Calculated properties

formula & symmetry & case & method & result \\
\hline
Cu2TlICl2 & #11 & - & r2SCAN+rVV10 & magnetic moment per atom 0.00 Bohr magnetons per atom \\
ZrBaGe3O9 & #188 & ion: Cu, by: interstitial, directions: 1 & r2SCAN (on a learned potential's structures, which DFT didn't relax again where its forces were small, with any size correction from that potential's own relaxations) & Em(Cu_i) 1.09 eV \\
GaIn3Sb4 (ε = −2%) & - & - & HSE with spin-orbit coupling, exact exchange interpolated by composition & lowest indirect valley (X or L) energy above the direct valley 0.173 eV \\
Pd2YGe2 & #139 & - & r2SCAN meta-GGA & magnetic moment per atom 0.00 Bohr magnetons per atom \\